Simulation summary

Within LDA, a neutral vacant Sn site in SnZr2 in I4/mmm (27-atom cell) (remark: doubtful: the average over energy may be far from the value at the Fermi level itself, and can even change the other way) is found to have a density of electronic states g(E) within roughly 0.4 eV on either side of the Fermi level of 0.876 states/eV per atom.

Within MS-B86bl, Sb substituting for Si in Zr5Si3 in P-31m (1 in 18) is found to have a density of electronic states g(E) within roughly 0.4 eV on either side of the Fermi level of 0.512 states/eV per atom.